Compound  Space group  Method  Remark  Result
HgZn2STeSe  Cm, monoclinic  optPBE-vdW  doubtful: it includes the strain energy of another functional's geometry  mixing energy relative to HgZn2SSe2 and HgZn2STe2 in the P3m1 structure 3.945 meV per atom
Sc2ZrAlSi  P4/mmm, tetragonal  PET-OMAD-S (machine-learned potential)  -  B0 68 GPa